With r2SCAN+rVV10, we obtain for the (011) surface of In3SnCl5 (Pc) a surface energy of 0.19 J/m².
With r2SCAN+rVV10, we obtain for the (01-18) surface plane of 6R-plumbous iodide a surface energy of 0.21 J/m².
With r²SCAN, we obtain for the (100) surface of rutile MgF2 (P42/mnm) a surface energy of 0.88 J/m².
Calculations on the (0001) surface plane of trigonal Na<sub>2</sub>LaPt<sub>2</sub> (#164) with r2SCAN+rVV10 yield a surface energy of 0.46 J/m².
Calculations on the (001) surface of Rb2Pd2Pt (C2/m) with r²SCAN yield a surface energy of 0.10 J/m².
With GGA-PBE, we obtain for the (112) surface of SrNiSn3 (I4mm) (no spin) a surface energy of 0.58 J/m².
With r2SCAN+rVV10, we obtain for the (100) surface of AcRh (Fm-3m) a surface energy of 0.95 J/m².
With r2SCAN+rVV10, we obtain for the (001) surface plane of tetragonal YFeRhSi<sub>2</sub> (#119) (spin-restricted) a surface energy of 2.00 J/m².